Computed values

Task: estimate the GGA-PBEsol result for the ordered Hf0.5Ti0.5O2 (100) surface (I-4m2, No. 119) (3.9 Å thick film).
Answer: IP 7.2 eV

Task: estimate the GGA-PBE result for a neutral Si vacancy defect in beta-silicon nitride (P6_3/m, No. 176) (28 atoms per supercell).
Answer: total magnetization of the cell 3.909 μB and largest on-site spin moment 0.816 μB

Q: What does HSE06@PBE give for the zinc blende boron nitride (110) surface (3.8 Å thick film)?
A: The calculated band gap Eg is 1.9 eV.
In the lab, bulk BN (zincblende, F-43m) shows a band gap of 6.4 eV (300 K).

Q: What does r²SCAN give for the GeSiTi (100) surface (C2/m, No. 12) (20.6 Å thick film)?
A: The N(E) within ~0.2 eV of EF is 0.300 states/eV per atom.

Task: estimate the r²SCAN result for N substituting for O (site 3 of 4) in Ca3ZnCu2O6 (P2/m) (4.17% N).
Answer: N(E) within ~0.4 eV of EF 0.198 states/eV per atom

Task: estimate the r2SCAN+rVV10 result for MgCdSnGeO6 (R3) (remark: doubtful: it includes the strain energy of another functional's geometry).
Answer: formation energy referenced to the R3 phases of MgCdSn2O6 and MgCdGe2O6 13.41 meV/atom

Q: What does GGA-PBE give for the CHfNZr (11-20) surface (R3m, No. 160) (9.8 Å thick film)?
A: The work function φ is 3.2 eV.

Task: estimate the MACE-MPA-0 (machine-learned potential) result for B4CoMn (Pmm2, No. 25) (remark: doubtful: it relaxed to a cell whose proportions differ from the given one's by over 8%; without LO-TO splitting).
Answer: highest phonon wavenumber at q = 0 (without LO–TO splitting) 797 cm-1

Task: estimate the GGA-PBEsol result for the 4H hexagonal silver (0001) surface (4.8 Å thick film) (remark: doubtful).
Answer: N(E) within ~0.2 eV of EF 0.297 states/eV per atom

Q: What does PW91 give for ordered Si0.5Ge0.5 (P-3m1, No. 164) (-1.2% biaxial strain in the (0001) plane)?
A: The calculated HOMO-LUMO gap is 0.065 eV.

Task: estimate the revPBE result for the (110) surface of Zn2SO (P4/mmm) (9.5 Å film).
Answer: CBM depth below vacuum 4.4 eV

Task: estimate the MACE-MPA-0+D3(BJ) (machine-learned potential) result for a sheet of Hf2ZrTi2S10 (C2) (2 layers).
Answer: cleavage energy Ecl 0.4 J/m²